When the elementary step Ni(CH$_3$C(O)CHC(CH$_2$)O)(acac)_ad → Ni(acac)_ad + CH$_3$C(O)CHC(CH$_2$)O_ad on the Ni/Si-terminated (111) face of NiSi (acac: acetylacetonate) is calculated with harmonic transition-state theory on RPBE//rev-vdW-DF2 (remark: the surface itself rearranges; close to its periodic image, so may depend on the cell's size; the barrier may be too low, as DFT didn't follow the whole path), the log10 of the backward rate constant in s⁻¹ (300 °C, per site at unit coverages) is 1.7. We ran harmonic transition-state theory on rev-vdW-DF2 on the reaction SiI3CH3* → SiI2CH3* + I* on Si-terminated TaSi2(10-12) (remark: this method missed its lab check on barriers; the surface itself rearranges) and found that its log10 of the backward rate constant in s⁻¹ (300 °C, per site at unit coverages) is -3.2. When the elementary step IrCl$_2$* + H* → IrCl* + HCl* on Ir(111) is calculated with harmonic transition-state theory on RPBE//rev-vdW-DF2, the log10 of the backward rate constant in s⁻¹ (300 °C, per site at unit coverages) is 12.2. When the TiSi$_2$(111) surface reaction SiH$_4$* → SiH$_3$* + H* (C54 structure, Si-terminated slab, 8.8 at./nm² of preadsorbed Br) (cell cross-section 1.36 nm^2) is calculated with harmonic transition-state theory on RPBE//rev-vdW-DF2 (remark: the surface itself rearranges; an adsorbed state may be short-lived; the layer has a lower arrangement that the search missed; the barrier may be too high, as the path starts above the reactants' lowest state; counts from the reactant's rearranged layer; the top may be too high, as its layer is in a higher form than the reactant's; the search may have missed a lower arrangement of the layer; may include a further rebuilding of the surface; the layer is metastable), the log10 of the backward rate constant in s⁻¹ (300 °C, per site at unit coverages) is 2.5. When the reaction Mo((CH3)3CN)2Cl* → Mo((CH3)3CN)2* + Cl* on Mo(110) is calculated with harmonic transition-state theory on r2SCAN+rVV10//rev-vdW-DF2 (remark: the same calculation in rev-vdW-DF2 missed its lab check on barriers; a ligand is bound by another atom than usual; the barrier may be too low, as DFT didn't follow the whole path), the log10 of the backward rate constant in s⁻¹ (300 °C, per site at unit coverages) is 2.0. We ran harmonic transition-state theory on rev-vdW-DF2 on the reaction AlH(CH3)2* + TiI4* → AlH(CH3)2I* + TiI3* on Al-terminated γ-TiAl(110) (remark: this method missed its lab check on barriers; an adsorbate has partly split; close to its periodic image, so may depend on the cell's size; only an estimate, as no saddle converged) and found that its log10 of the backward rate constant in s⁻¹ (300 °C, per site at unit coverages) is 1.0. When the reaction CH3I* → CH3* + I* on Si-terminated hexagonal MoSi2(10-11) is calculated with harmonic transition-state theory on rev-vdW-DF2 (remark: this method missed its lab check on barriers; the surface itself rearranges), the log10 of the backward rate constant in s⁻¹ (300 °C, per site at unit coverages) is -7.5. When the elementary step AlH(CH$_3$)$_2$* + RhF$_6$* → AlH(CH$_3$)$_2$F* + RhF$_5$* on Al/Rh-terminated RhAl(110) is calculated with harmonic transition-state theory on optB88-vdW//rev-vdW-DF2 (remark: the same calculation in rev-vdW-DF2 missed its lab check on barriers; a pose with a barely broken bond is lower; only an estimate, as no saddle converged), the log10 of the backward rate constant in s⁻¹ (300 °C, per site at unit coverages) is -24.5. When *Mo(HBr)(NH) → *Mo(NH) + *HBr on β-Mo$_2$N(001) (Mo/N-terminated) is calculated with harmonic transition-state theory on rev-vdW-DF2 (remark: this method missed its lab check on barriers; the program warned about an electronic state), the log10 of the backward rate constant in s⁻¹ (300 °C, per site at unit coverages) is 10.8. We ran harmonic transition-state theory on RPBE//rev-vdW-DF2 on SiH$_2$F$_2$(ads) → SiH$_2$F(ads) + F(ads) on Si-terminated PtSi(011) (axes b < a < c) and found that its log10 of the backward rate constant in s⁻¹ (300 °C, per site at unit coverages) is -5.1 and its log10 of the reaction probability per collision from the gas (300 °C) is -12.9. We ran harmonic transition-state theory on RPBE//rev-vdW-DF2 on the reaction Rh(cod)(Cp)* → Rh(cod)* + (Cp)* on Rh(211) (cod: 1,5-cyclooctadiene) and found that its log10 of the backward rate constant in s⁻¹ (300 °C, per site at unit coverages) is -8.5 and its log10 of the reaction probability per collision from the gas (300 °C) is -7.3. When the reaction Ru(acac)2(CO)2* → Ru(CH3C(O)CC(CH3)O)(acac)(CO)2* + H* on Al-terminated RuAl(100) (acac: acetylacetonate) is calculated with harmonic transition-state theory on RPBE//rev-vdW-DF2 (remark: a bond is so stretched that an adsorbate may be little more than its pieces), the log10 of the backward rate constant in s⁻¹ (300 °C, per site at unit coverages) is -9.0. When TaI_ads + H_ads -> Ta_ads + HI_ads on Al$_3$Ta(110) (Al-terminated) is calculated with harmonic transition-state theory on RPBE//rev-vdW-DF2, the log10 of the backward rate constant in s⁻¹ (300 °C, per site at unit coverages) is 13.0. We ran harmonic transition-state theory on optB88-vdW//rev-vdW-DF2 on splitting of chemisorbed HCN into adsorbed CN and a hydrogen adatom on Si-terminated WSi$_2$(112) with the tetragonal structure (remark: the same calculation in rev-vdW-DF2 missed its lab check on barriers) and found that its log10 of the backward rate constant in s⁻¹ (300 °C, per site at unit coverages) is 0.1 and its log10 of the reaction probability per collision from the gas (300 °C) is -1.3. We ran harmonic transition-state theory on rev-vdW-DF2 on the reaction NH$_2$* + O* → NH* + OH* on the Al/Co-terminated CoAl(110) surface (remark: this method missed its lab check on barriers) and found that its log10 of the backward rate constant in s⁻¹ (300 °C, per site at unit coverages) is 6.6. When the elementary step Ru(CO)$_5$* + O* → Ru(CO)$_4$* + CO$_2$* on Ru(0001) is calculated with harmonic transition-state theory on r2SCAN+rVV10//rev-vdW-DF2 (remark: the same calculation in rev-vdW-DF2 missed its lab check on barriers; only an estimate, as no saddle converged; a reactant or product has no intact minimum), the log10 of the backward rate constant in s⁻¹ (300 °C, per site at unit coverages) is 0.2. When SiC* dissociation to C* and Si* on the Al/Sc termination of Al$_3$Sc(111) is calculated with harmonic transition-state theory on RPBE//rev-vdW-DF2 (remark: an adsorbed atom has sunk below the surface), the log10 of the backward rate constant in s⁻¹ (300 °C, per site at unit coverages) is 0.0. We ran harmonic transition-state theory on optB88-vdW//rev-vdW-DF2 on the elementary step Nb(CH$_2$)(CH$_3$)$_2$Cl$_2$* + * → Nb(CH$_3$)$_2$Cl$_2$* + CH$_2$* on Si-terminated NbSi$_2$(10$\bar{1}$2) (remark: the same calculation in rev-vdW-DF2 missed its lab check on barriers; the surface itself rearranges; the barrier may be far too high, as the path may not begin at the reactant's lowest pose) and found that its log10 of the backward rate constant in s⁻¹ (300 °C, per site at unit coverages) is -3.1. When SiH$_2$I$_2$* dissociation to SiHI$_2$* + H* over Si-precovered, Si-terminated CoSi$_2$(111) (16.1 adatoms/nm²) (cell cross-section 1.12 nm^2) is calculated with harmonic transition-state theory on RPBE//rev-vdW-DF2, the log10 of the backward rate constant in s⁻¹ (300 °C, per site at unit coverages) is 2.0 and the log10 of the reaction probability per collision from the gas (300 °C) is -10.9. We ran harmonic transition-state theory on rev-vdW-DF2 on the reaction Al(C2H5)2* + CuI* → Al(C2H5)2I* + Cu* on Al-terminated θ-CuAl2(001) (remark: this method missed its lab check on barriers; the surface itself rearranges) and found that its log10 of the backward rate constant in s⁻¹ (300 °C, per site at unit coverages) is 6.8. When SiCl$_3$I* → SiCl$_3$* + I* on the Sc/Si-terminated ScSi(010) surface (lattice constants c < a < b) is calculated with harmonic transition-state theory on optB88-vdW//rev-vdW-DF2 (remark: the same calculation in rev-vdW-DF2 missed its lab check on barriers; the program warned about an electronic state; it probably has a faster way to split; no saddle, as the path falls straight to the products; a reactant or product has no intact minimum), the log10 of the backward rate constant in s⁻¹ (300 °C, per site at unit coverages) is 2.8. We ran harmonic transition-state theory on r2SCAN+rVV10//rev-vdW-DF2 on the reaction Ti(N(CH3)2)2Cl* + AlH(CH3)2Cl* → TiH(N(CH3)2)2Cl* + Al(CH3)2Cl* on Al-terminated Al3Ti(110) (remark: the same calculation in rev-vdW-DF2 missed its lab check on barriers; an adsorbate has partly split; only an estimate, as no saddle converged) and found that its log10 of the backward rate constant in s⁻¹ (300 °C, per site at unit coverages) is 8.9. We ran harmonic transition-state theory on optB88-vdW//rev-vdW-DF2 on the formation of Al(N(CH$_3$)$_2$)2Cl* and NiCl* from Al(N(CH$_3$)$_2$)2* and NiCl$_2$* on the Al/Ni termination of NiAl(110) (remark: the same calculation in rev-vdW-DF2 missed its lab check on barriers) and found that its log10 of the backward rate constant in s⁻¹ (300 °C, per site at unit coverages) is 8.0.